DFT results

Compound; Space group; System; Theory; Computed band gap [eV]
CuInSn; P4mm; at 4 GPa; LDA; 0.0
MnCr6Al6; Immm; -; PBEsol+DMFT; 0.0
Cs2ZnSi; Cmcm; -3% biaxial strain in the (001) plane; BEEF-vdW; 0.8
orthorhombic TiNiSi; Pnma; +2.4% shear strain between [010] and [001]; AM05; 0.0
C19H14F6N2; P-1; at 1.5 GPa; optB88-vdW; 1.7
W5Co; Cmmm; -1.5% uniaxial strain along [100]; HSE06; 0.0
CF4; Cmc21; at 1 GPa; r²SCANh; 11.6
CuIn5; P4/mmm; -; r²SCAN+SOC; 0.0